When PdCs₃H₃ in P4/mmm is calculated with r2SCAN+rVV10, the density ρ is 4.38 g/cc, the decomposition energy (negative if stable) is 46 meV/atom and the energy of cohesion is 2.24 eV/atom.
We ran r2SCAN+rVV10 on SrCa in P-3m1 and found that its volume is 49 A^3/atom.